DFT results

Task: estimate the r²SCAN+rVV10 result for Cs2WO4 (Pnma, No. 62).
Answer: magnetization M 0.00 Bohr magnetons per atom

Q: What does HSE give for Y3Sc2Ga3O12 (Ia-3d, No. 230)?
A: The calculated band gap is 5.51 eV.

Q: What does r²SCAN give for the (001) facet of Y7Rh2Te2 (Imm2, No. 44)?
A: The surface energy per unit area is 0.87 J/m2.

Task: estimate the r²SCAN result for Ir (Cm, No. 8) (no spin).
Answer: ρ 20.71 g/cm³, E_coh per atom 6.90 eV atom⁻¹ and density of states at the Fermi level 0.911 per eV per atom
Experimentally, Ir (Fm-3m) has a density of 22.4 g/cm³ (298 K, rounded value). Experimentally, Ir (fcc, Fm-3m) has a cohesive energy of 6.93 eV per atom (0 K).

Task: estimate the r²SCAN result for YCu3Al2 (P6/mmm, No. 191).
Answer: ρ 5.87 g/cm³, E_coh per atom 4.21 eV atom⁻¹ and density of states at the Fermi level 0.428 per eV per atom

Task: estimate the r²SCAN result for CuCdAlS3 (Cm, No. 8).
Answer: average volume per atom 20.5 A^3/atom

Task: estimate the r²SCAN+U result for lithiophilite (LiMnPO4).
Answer: E_f -2.53 eV atom⁻¹

Task: estimate the r²SCAN+rVV10 result for RaBaCuScO3Te (P4/nmm).
Answer: ρ 6.99 g/cm³, ΔE vs. competing phases 32 meV atom⁻¹ and E_coh per atom 5.51 eV atom⁻¹

Task: estimate the r²SCAN result for 27H-SiC (P3m1, No. 156).
Answer: calculated band gap 1.48 eV
In experiments on SiC (4H, P63mc), the band gap is 3.3 eV.

Q: What does r²SCAN+rVV10 give for GaSe (P-6m2, No. 187)?
A: The ρ is 5.02 g/cm³, the ΔE vs. competing phases is -91 meV atom⁻¹ and the E_coh per atom is 3.53 eV atom⁻¹.
Experimentally, GaSe (hexagonal, layered) has a density of 5.03 g/cm³.

Q: What does r²SCAN give for SrO2 (C2/c, No. 15)?
A: The magnetization M is 0.00 Bohr magnetons per atom.

Q: What does r²SCAN+rVV10 give for Bi23MoSe30S6 (Cm)?
A: The E_f is -0.35 eV atom⁻¹.